Computed values

Formula	Space group	Functional	ΔEf [eV atom⁻¹]
Ti2MoCu	P4/mmm	r²SCAN	-0.14
Ga2AlB2P5	R3m	HSE	-0.29